DFT results

| formula | case | theory | remark | result |
|---|---|---|---|---|
| two-atom system of uncharged Ni and Lu in free space | head-on impact, CM-frame energies, lowest electronic state obtained | scalar-relativistic ωB97M-V | not checked against measurements | minimum approach distance at an energy of 1 eV 1.720 Å; minimum approach distance at an energy of 3 eV 1.630 Å; minimum approach distance at an energy of 10 eV 1.467 Å; minimum approach distance at an energy of 30 eV 1.278 Å; minimum approach distance at an energy of 100 eV 1.048 Å; minimum approach distance at an energy of 300 eV 0.842 Å |
| two-atom system of uncharged K and I in free space | head-on impact, CM-frame energies, lowest electronic state obtained | scalar-relativistic Hartree-Fock | not checked against measurements | minimum approach distance at an energy of 1000 eV 0.607 Å; minimum approach distance at an energy of 3000 eV 0.4116 Å |
| two-atom system of uncharged N and Nb in free space | head-on impact, CM-frame energies, lowest electronic state obtained | scalar-relativistic ωB97M-V | not checked against measurements | minimum approach distance at an energy of 1000 eV 0.4176 Å; minimum approach distance at an energy of 3000 eV 0.2702 Å |
| an isolated pair of neutral Si and Sc atoms | lowest electronic state found, head-on collision, by centre-of-mass energy | scalar-relativistic MP2 | not checked against measurements | minimum approach distance at an energy of 1000 eV 0.4349 Å; minimum approach distance at an energy of 3000 eV 0.2786 Å |